{"formula": "amorphous InGaZnO4 of low density (5.53 g/cm³)", "case": "Zn atom (bonded to 4 O; 3.44 Å from the defect) at interstitial H (charge -1; as H on metal; nearest metals Zn at 1.7 Å, In at 1.9 Å, Zn at 2.9 Å, In at 2.9 Å and In at 3.4 Å)", "xc": "DFT (r2SCAN)", "remark": "such values missed their lab check; a learned potential made the glass; usually not the lowest form at this charge", "electric quadrupole interaction constant C_Q(⁶⁷Zn) [MHz]": 28.1, "EFG asymmetry parameter η": 0.29}